HISS run on wurtzite-derived zinc silicon nitride, (001)-plane biaxial strain: -0.5% finished: theoretical E_g (direct) = 6.128 eV
B3LYP run on ilmenite-type zinc metatitanate finished: theoretical E_g (direct) = 5.044 eV; vs experiment: band gap 3.06 eV
evGW0@r2SCAN run on scandium orthotantalate [I4_1md], lattice fixed to that of IrTaO4 finished: theoretical E_g (direct) = 5.554 eV
vdW-DF-C09 run on yttrium lutetium sulfide (YLu3S8) [P1] finished: theoretical E_g (direct) = 1.952 eV